First-principles data

carbon diselenide in Pa-3, no. 205, at a pressure of 3 GPa by HSE06+D3 => crystal density 3.781 g/cm3, avg. NN distance rNN 1.683 Å, shortest C–X distance (X any atom) 1.683 Å
Be2Pb2SSe3 in P3m1, no. 156 by DFT-HSE06 => crystal density 5.828 g/cm3, avg. NN distance rNN 2.442 Å, lattice parameter a 3.815 Å, c lattice constant 15.85 Å, average Be-site bond length (4 nearest neighbors) 2.284 Å
SbTe2 in C2/m by DFT-r2SCAN => crystal density 6.266 g/cm3, avg. NN distance rNN 2.894 Å, lattice parameter a 15.56 Å, b-axis length 4.258 Å, c lattice constant 6.320 Å, ∠(a, c) of the conventional cell 107.4 degrees
Ti5ZnPb2 in I4/mmm, no. 139 by DFT-r2SCAN => crystal density 8.004 g/cm3, avg. NN distance rNN 2.870 Å, lattice parameter a 4.238 Å, c lattice constant 16.61 Å, average Pb-site bond length (12 nearest neighbors) 3.075 Å
ZnBe4SeTe4 in Imm2 by DFT-r2SCAN => crystal density 5.061 g/cm3, avg. NN distance rNN 2.426 Å, lattice parameter a 3.998 Å, b-axis length 3.998 Å, c lattice constant 28.36 Å, average Be-site bond length (4 nearest neighbors) 2.418 Å
CoNi5Ir in I4mm, no. 107 by DFT-r2SCAN => crystal density 11.45 g/cm3, avg. NN distance rNN 2.475 Å, lattice parameter a 2.538 Å, c lattice constant 24.53 Å, average Ir-site bond length (12 nearest neighbors) 2.583 Å
Ga2GeO5 in C2/c, no. 15 by DFT-r2SCAN => crystal density 5.418 g/cm3, avg. NN distance rNN 1.784 Å, lattice parameter a 12.99 Å, b-axis length 6.566 Å, c lattice constant 9.631 Å, ∠(a, c) of the conventional cell 119.4 degrees [experimental value: Ga2GeO5 (Pnnm): density = 4.98 g/cm³]
MoReS4 in P-6m2 by rev-vdW-DF2 => crystal density 6.426 g/cm3, avg. NN distance rNN 2.408 Å, lattice parameter a 3.175 Å, c lattice constant 12.15 Å, average S-site bond length (3 nearest neighbors) 2.408 Å
Ni4Cd3Al in I4/mmm, no. 139 by DFT-r2SCAN => crystal density 8.897 g/cm3, avg. NN distance rNN 2.595 Å, lattice parameter a 4.185 Å, c lattice constant 12.77 Å, average Ni-site bond length (13 nearest neighbors) 2.758 Å
ScCuS2 in R-3m, no. 166 by DFT-HSE06 => crystal density 3.260 g/cm3, avg. NN distance rNN 2.253 Å, lattice parameter a 3.806 Å, c lattice constant 21.03 Å, average S-site bond length (first coordination sphere) 2.142 Å
HfZr3P4 in P3m1, no. 156 by DFT-r2SCAN => crystal density 6.465 g/cm3, avg. NN distance rNN 2.609 Å, lattice parameter a 3.697 Å, c lattice constant 25.01 Å
LaVNO in P4/mmm, no. 123 by DFT-HSE06 => crystal density 6.164 g/cm3, avg. NN distance rNN 2.353 Å, lattice parameter a 3.548 Å, c lattice constant 4.705 Å, average La-site bond length (6 nearest neighbors) 2.457 Å
CSe in Pnma, no. 62 by HSE06+D3 => crystal density 2.296 g/cm3, avg. NN distance rNN 1.659 Å, lattice parameter a 8.458 Å, b-axis length 7.009 Å, c lattice constant 4.440 Å, average Se-site bond length (first coordination sphere) 1.659 Å
Mg2NbO3 in C2/m, no. 12 by DFT-r2SCAN => crystal density 5.274 g/cm3, avg. NN distance rNN 2.066 Å, lattice parameter a 5.227 Å, b-axis length 9.496 Å, c lattice constant 2.880 Å, ∠(a, c) of the conventional cell 123.4 degrees
BaHfPb2O6 in F-43m, no. 216 by DFT-HSE06 => crystal density 9.360 g/cm3, avg. NN distance rNN 2.242 Å, lattice parameter a 8.370 Å, average Ba-site bond length (12 nearest neighbors) 2.959 Å
MgSiSe3 in C2/c, no. 15 by DFT-r2SCAN => crystal density 4.060 g/cm3, avg. NN distance rNN 2.338 Å, lattice parameter a 12.63 Å, b-axis length 11.75 Å, c lattice constant 6.581 Å, ∠(a, c) of the conventional cell 104.2 degrees
RePt5 in P-62m, no. 189 by DFT-r2SCAN => crystal density 21.19 g/cm3, avg. NN distance rNN 2.717 Å, lattice parameter a 4.774 Å, c lattice constant 4.611 Å, average Re-site bond length (12 nearest neighbors) 2.766 Å
bcc argon in Im-3m, no. 229 by HSE06+D3 => crystal density 1.534 g/cm3 [experimental value: Ar (fcc, Fm-3m): density = 1.654 g/cm³ (x-ray)]
BaHOI in P6_3mc, no. 186 by DFT-r2SCAN => crystal density 4.409 g/cm3, avg. NN distance rNN 1.973 Å, lattice parameter a 4.527 Å, c lattice constant 11.93 Å, average O-site bond length (first coordination sphere) 0.972 Å
Ag3Te6BrCl2 in P1, no. 1, at a pressure of 3 GPa by DFT-PBEsol => crystal density 6.818 g/cm3, avg. NN distance rNN 2.738 Å, shortest Cl–X distance (X in the first shell) 2.804 Å, first-shell Cl bond distance (max.) 2.929 Å, ΔV/V -10.99 %
Y2Ru2O7 in Fd-3m, -3% biaxial strain in the (001) plane by DFT-r2SCAN => crystal density 6.444 g/cm3, avg. NN distance rNN 2.036 Å, shortest O–X distance (X in the first shell) 1.978 Å, first-shell O bond distance (max.) 2.177 Å, ε⊥ (normal to the (001) plane) 2.683 %
Cd5OSe4 in I-4m2, no. 119 by DFT-r2SCAN => crystal density 5.766 g/cm3, avg. NN distance rNN 2.535 Å, lattice parameter a 4.258 Å, c lattice constant 28.40 Å, average Se-site bond length (4 nearest neighbors) 2.647 Å
Ag2CdSiSeTe3 in P1, no. 1, ordering with P1 symmetry, 42% of pairs unlike by DFT-HSE06 => crystal density 5.630 g/cm3, avg. NN distance rNN 2.547 Å, lattice parameter a 7.645 Å, b-axis length 7.698 Å, c lattice constant 8.757 Å
Li2MgSnS4 in Pc, no. 7 by DFT-r2SCAN => crystal density 2.660 g/cm3, avg. NN distance rNN 2.412 Å, lattice parameter a 6.443 Å, b-axis length 6.872 Å, c lattice constant 10.29 Å, ∠(a, c) of the conventional cell 128.6 degrees
Heusler MnNi2Sb, ε_[001] = +2%, uniaxial by DFT-PBEsol => crystal density 9.183 g/cm3, avg. NN distance rNN 2.585 Å, shortest Sb–X distance (X in the first shell) 2.585 Å, first-shell Sb bond distance (max.) 2.585 Å, average strain perpendicular to the loading direction -1.011 %
Cd3HgS3Se in P4/mmm, no. 123 by DFT-r2SCAN => crystal density 6.964 g/cm3, avg. NN distance rNN 2.753 Å, lattice parameter a 5.557 Å, c lattice constant 5.505 Å, average Hg-site bond length (6 nearest neighbors) 2.770 Å
Ba2RuHgN in P4/mmm, no. 123 by DFT-r2SCAN => crystal density 7.594 g/cm3, avg. NN distance rNN 2.622 Å, lattice parameter a 5.814 Å, c lattice constant 3.820 Å, average Hg-site bond length (22 nearest neighbors) 4.008 Å
BaNa4Y4 in I4/mmm, no. 139 by DFT-PBEsol => crystal density 3.148 g/cm3, avg. NN distance rNN 3.397 Å, lattice parameter a 10.52 Å, c lattice constant 5.580 Å, average Na-site bond length (12 nearest neighbors) 3.623 Å
K2CP2 in I4/mmm by DFT-r2SCAN => crystal density 1.333 g/cm3, avg. NN distance rNN 2.302 Å, lattice parameter a 6.453 Å, c lattice constant 9.101 Å, average P-site bond length (first coordination sphere) 1.646 Å
CdGeTeO6 in P-31m by DFT-r2SCAN => crystal density 5.946 g/cm3, avg. NN distance rNN 1.955 Å, lattice parameter a 5.173 Å, c lattice constant 9.849 Å
Co2AuCu2In in P3m1, no. 156 by DFT-PBEsol => crystal density 11.53 g/cm3, avg. NN distance rNN 2.547 Å, lattice parameter a 4.206 Å, c lattice constant 5.235 Å, average Au-site bond length (14 nearest neighbors) 2.766 Å
Pt2PdSe6 in P-31c by r²SCAN+D3(BJ) => crystal density 8.772 g/cm3, avg. NN distance rNN 2.513 Å, lattice parameter a 6.482 Å, c lattice constant 10.10 Å